Simulation summary

[HSE06] α-quartz silicon(IV) oxide, N-As pair (N(O)–As(Si)), charge +1, spin 1/2, about C1 symmetry, nucleus: O with 2 Si at 1.60 to 1.62 Å, 2.67 Å from the atom with the most spin: oxygen-17 hyperfine interaction tensor eigenvalue closest to zero = 5.22 MHz, principal component of A(¹⁷O) with the second-largest magnitude = 5.28 MHz, largest-magnitude principal value of the ¹⁷O hyperfine tensor = -18.2 MHz, core contribution to the ¹⁷O Fermi contact term = 6.31 MHz
[HSE06] monoclinic HfO2 [P21/c], interstitial B, charge -2, spin 1/2, about C1 symmetry, nucleus: O with 4 Hf at 2.12 to 2.27 Å, 2.64 Å from the atom with the most spin (remark: this charge is never the stable one): oxygen-17 hyperfine interaction tensor eigenvalue closest to zero = -33.7 MHz, principal component of A(¹⁷O) with the second-largest magnitude = -33.9 MHz, largest-magnitude principal value of the ¹⁷O hyperfine tensor = -60.8 MHz, core contribution to the ¹⁷O Fermi contact term = 6.80 MHz
[HSE06] sapphire (aluminum(III) oxide), H-vacancy pair (H(i)–Vac(O)), charge 0, spin 1/2, about C1 symmetry, nucleus: O with 4 Al at 1.80 to 2.02 Å, 2.02 Å from the atom with the most spin (remark: this charge is never the stable one): oxygen-17 hyperfine interaction tensor eigenvalue closest to zero = -119 MHz, principal component of A(¹⁷O) with the second-largest magnitude = -120 MHz, largest-magnitude principal value of the ¹⁷O hyperfine tensor = -152 MHz, core contribution to the ¹⁷O Fermi contact term = 6.66 MHz